When selenium-doped 4H-SiC (P6_3mc) containing 3.0×10²¹ cm⁻³ of substitutional Se_C (6.25% of that sublattice) (periodic array of neutral dopants, site beside 4 Si (hexagonal), at the undoped r2SCAN lattice, site symmetry 3m, no spin-orbit coupling) is calculated with r²SCAN (remark: not checked against measurements; the structure may be peculiar to so small a cell; another form is close in energy, and other methods may prefer it), the computed mean energy of the in-gap impurity band above the valence band maximum is 0.96 eV, the computed bottom of the impurity band in the band gap, measured from the valence band maximum is 0.00 eV, the computed maximum energy of the in-gap impurity band (IB), referenced to Ev is 1.52 eV, the electron occupancy of the impurity band in the bandgap is 100 %, the Se-projected weight of the in-gap impurity band is 10 % and the weight of the in-gap impurity band on the neighbors of Se is 36 %.
When R3m-phase InGaZnO4 doped on the Zn site at Sn/(Sn + Zn) = 25 at.% (3.1×10²¹ Sn atoms/cm³) (crystal with Ga and Zn in separate layers, periodic array of neutral dopants, at the undoped r2SCAN lattice, site symmetry m, no spin-orbit coupling) is calculated with r²SCAN (remark: not checked against measurements; the host is distorted throughout the cell; another form is close in energy, and other methods may prefer it), the computed mean energy of the in-gap impurity band above the valence band maximum is 2.35 eV, the computed bottom of the impurity band in the band gap, measured from the valence band maximum is 1.25 eV, the computed maximum energy of the in-gap impurity band (IB), referenced to Ev is 2.69 eV, the electron occupancy of the impurity band in the bandgap is 100 %, the Sn-projected weight of the in-gap impurity band is 29 % and the weight of the in-gap impurity band on the neighbors of Sn is 45 %.
We ran TASK on r²SCAN geometries on O-doped 4H-SiC (P6₃mc, 1.56% of C sites substituted, 7.6×10²⁰ cm⁻³) (periodic array of neutral dopants, site beside 4 Si (quasi-cubic), at the undoped r2SCAN lattice, site symmetry m, no spin-orbit coupling) (remark: not checked against measurements; another form is close in energy, and other methods may prefer it) and found that its computed mean energy of the in-gap impurity band above the valence band maximum is 1.16 eV, its computed bottom of the impurity band in the band gap, measured from the valence band maximum is 0.99 eV, its computed maximum energy of the in-gap impurity band (IB), referenced to Ev is 1.23 eV, its electron occupancy of the impurity band in the bandgap is 100 %, its O-projected weight of the in-gap impurity band is 18 % and its weight of the in-gap impurity band on the neighbors of O is 37 %.
When rutile GeO2 (P42/mnm) doped with Ti on 6.25% of the Ge sites (2.2×10²¹ cm⁻³) (periodic array of neutral dopants, at the undoped r2SCAN lattice, no spin-orbit coupling) is calculated with LAK on r²SCAN geometries (remark: not checked against measurements), the computed mean energy of the in-gap impurity band above the valence band maximum is 2.93 eV, the computed bottom of the impurity band in the band gap, measured from the valence band maximum is 2.85 eV, the computed maximum energy of the in-gap impurity band (IB), referenced to Ev is 2.98 eV, the electron occupancy of the impurity band in the bandgap is 0.0 %, the Ti-projected weight of the in-gap impurity band is 86 % and the weight of the in-gap impurity band on the neighbors of Ti is 2 %.
We ran HSE06 on r²SCAN+rVV10 geometries on 2H-MoTe2 (P63/mmc) with Sb on 6.25% of the Te sites (1.6×10²¹ cm⁻³) (bulk layered crystal, periodic array of neutral dopants, at the undoped r2SCAN+rVV10 lattice, no spin-orbit coupling) (remark: not checked against measurements; its carriers are neither clearly free nor bound; the valence band edge is ill-defined) and found that its computed mean energy of the in-gap impurity band above the valence band maximum is 0.10 eV, its computed bottom of the impurity band in the band gap, measured from the valence band maximum is -0.03 eV, its computed maximum energy of the in-gap impurity band (IB), referenced to Ev is 0.41 eV, its electron occupancy of the impurity band in the bandgap is 50 %, its Sb-projected weight of the in-gap impurity band is 16 % and its weight of the in-gap impurity band on the neighbors of Sb is 31 %.
When O-doped SiGe (F-43m, 6.25% of Ge sites substituted, 1.5×10²¹ cm⁻³) (ordered alloy, periodic array of neutral dopants, at the undoped r2SCAN lattice, site symmetry mm2, no spin-orbit coupling) is calculated with HSE06 on r²SCAN geometries (remark: not checked against measurements; the host is distorted throughout the cell; the valence band edge is ill-defined), the computed mean energy of the in-gap impurity band above the valence band maximum is 0.79 eV, the computed bottom of the impurity band in the band gap, measured from the valence band maximum is 0.59 eV, the computed maximum energy of the in-gap impurity band (IB), referenced to Ev is 1.11 eV, the electron occupancy of the impurity band in the bandgap is 0.0 %, the O-projected weight of the in-gap impurity band is 1 % and the weight of the in-gap impurity band on the neighbors of O is 42 %.
When Ru-doped 2H-MoTe2 (P63/mmc) with 4.17% of Mo sites substituted (5.4×10²⁰ cm⁻³) (bulk layered crystal, periodic array of neutral dopants, at the undoped r2SCAN+rVV10 lattice, site symmetry mm2, no spin-orbit coupling) is calculated with r²SCAN on r²SCAN+rVV10 geometries (remark: not checked against measurements; another form is close in energy, and other methods may prefer it), the computed mean energy of the in-gap impurity band above the valence band maximum is 0.36 eV, the computed bottom of the impurity band in the band gap, measured from the valence band maximum is 0.28 eV, the computed maximum energy of the in-gap impurity band (IB), referenced to Ev is 0.41 eV, the electron occupancy of the impurity band in the bandgap is 100 %, the Ru-projected weight of the in-gap impurity band is 12 % and the weight of the in-gap impurity band on the neighbors of Ru is 9 %.
When Mg-doped BP (F-43m, 6.7×10²⁰ cm⁻³, 1.56% of B sites substituted) (periodic array of neutral dopants, at the undoped r2SCAN lattice, no spin-orbit coupling) is calculated with HSE06 on r²SCAN geometries (remark: not checked against measurements; its carriers are neither clearly free nor bound; the valence band edge is ill-defined), the computed mean energy of the in-gap impurity band above the valence band maximum is 0.15 eV, the computed bottom of the impurity band in the band gap, measured from the valence band maximum is -0.04 eV, the computed maximum energy of the in-gap impurity band (IB), referenced to Ev is 0.32 eV, the electron occupancy of the impurity band in the bandgap is 81 %, the Mg-projected weight of the in-gap impurity band is 4 % and the weight of the in-gap impurity band on the neighbors of Mg is 30 %.
We ran r²SCAN on GaN:F (P6₃mc) with [F] = 6.1×10²⁰ cm⁻³ (1.39% of N sites) (periodic array of neutral dopants, at the undoped r2SCAN lattice, site symmetry m, no spin-orbit coupling) (remark: not checked against measurements; another form is close in energy, and other methods may prefer it) and found that its computed mean energy of the in-gap impurity band above the valence band maximum is 1.30 eV, its computed bottom of the impurity band in the band gap, measured from the valence band maximum is 1.14 eV, its computed maximum energy of the in-gap impurity band (IB), referenced to Ev is 1.34 eV, its electron occupancy of the impurity band in the bandgap is 100 %, its F-projected weight of the in-gap impurity band is 8 % and its weight of the in-gap impurity band on the neighbors of F is 41 %.